crystal, system, functional, remark, common logarithm of the equilibrium binding constant at 25 °C
aqueous complexation reaction [Ru(C3H4N2)2(H2O)4]3+ + C3H4N2 = [Ru(C3H4N2)3(H2O)3]3+ + H2O, "ligand, in any protonation state: imidazole", PBE0-D3(BJ)/SMD//B3LYP-D4 with 12 explicit outer waters, the same calculation in ωB97M-V/SMD missed its lab check; the method's mean absolute error on like measurements is 3.3 log units, 9.9